Simulation summary

r2SCAN+rVV10 gives the band of the skeletal bend at CH bonded to two C and Ru (mixed with the bend of CH bonded to two C and Ru; skeletal bend at Ru bonded to five C and two O; one mode per cell) at the reacting site before the step O-H* + O-Ru(EtCp)* → (O)2Ru* + EtCpH (earlier: Ru(EtCp)(dmpd) binds at O-H and loses dmpd as Hdmpd; dmpd = 2,4-dimethylpentadienyl) on amorphous SiO2 surface with 4.1 OH groups per nm² (1.5 nm² supercell) (remark: such values missed their lab check in r2SCAN+rVV10; one small patch, and a learned potential made the glass) an ω_harm of 830 cm-1.